crystal	space group	system	method	remark	bulk modulus B [GPa]
orthorhombic LiCuAlGaSe4	Ama2	-	PET-OMAD-S (machine-learned potential)	-	54
hexagonal RbBeP	P6_3/mmc	-	r²SCAN	-	47
tetragonal MnCo2Al3	P4/mmm	-	GGA-PBEsol	-	174
orthorhombic Zr2Ag2Ga3Sn	Fmmm	-	SevenNet-0 (machine-learned potential)	doubtful: it relaxed to a cell whose proportions differ from the given one's by over 8%	92
Cs2KMoF6	Fm-3m	-	HSE	-	34
TaTe2	R3m	at 6 GPa	HSE06+D3(BJ)	-	92
tetragonal Cd3Dy	I4/mmm	-	SevenNet-l3i5 (machine-learned potential)	doubtful	56
monoclinic Fe2Pd3Ni3	Pm	-	PET-OMat-S (machine-learned potential)	-	166
tetragonal AlB4N5	I-4	-	GFN1-xTB (tight binding)	-	298
tetragonal Ag2FeCuSb2O8	P-4	-	PET-OMat-S (machine-learned potential)	doubtful: it relaxed to a cell whose proportions differ from the given one's by over 8%	43
PdS2Br6	P-1	-	rVV10	-	18
tetragonal AgCdAsS4	I-4	-	r²SCAN	-	31
tetragonal Ti2MoNi	P4/mmm	-	MACE-MPA-0 (machine-learned potential)	-	138
trigonal AgAl5	P-3m1	-	PET-OMat-S (machine-learned potential)	-	76
triclinic AgBiS	P1	-	PET-OMat-S (machine-learned potential)	-	17
tetragonal NaLiCrO4	I-4	-	PET-OMat-S (machine-learned potential)	-	32
triclinic La4Ni3PdO10	P-1	-	PET-OMat-S (machine-learned potential)	-	124
Y4Ag2ZnGa	R-3m	-	r²SCAN	-	70
RbKZnTe	F-43m	-	PET-MAD-S 1.6 (machine-learned potential)	-	16
orthorhombic Rb2PdF3Cl	Amm2	-	r²SCAN	-	21
orthorhombic Hf2ZrPd4Ge2Si2	Immm	same cell size and shape as Hf2ZrNi4Ge2Si2	GGA-PBEsol	-	306
tetragonal Cu2HgSnSe4	I-4	-	PBEsol+D3(BJ)	-	66
tetragonal Ca3Ag2Sn	P4/mmm	-	r²SCAN	-	41
tetragonal ScIrPdB2	I-4m2	same cell size and shape as ScIrCoB2	HSE	-	328
tetragonal CuCd2AlTe4	I-42m	-	GGA-PBEsol	-	48
tetragonal Ti2MnPt2CuMg2	P-4m2	-	r²SCAN	-	155
cubic ordered SnAs0.75P0.25	Pm-3m	-	GGA-PBEsol	-	76
tetragonal LiAg2PS4	I-42m	-	PET-OMat-S (machine-learned potential)	-	43
orthorhombic MgCd3Nb4Bi4	Amm2	-	PET-OMat-S (machine-learned potential)	-	65
orthorhombic ordered In0.2Al0.8N	Imm2	-	PET-OMAD-S (machine-learned potential)	-	180
monoclinic BaPbIn4O8	Pm	-	SevenNet-l3i5 (machine-learned potential)	-	41
tetragonal Na2InGaSe4	I-4	-	GGA-PBEsol	-	26